Computed values

YbUTa3Ge4 (P21) was studied in DFT (r2SCAN), where its E_f equals -0.53 eV/atom. Li2SrCa2 (P42/mnm) was studied in DFT (PBE), where its E_f equals 0.00 eV/atom.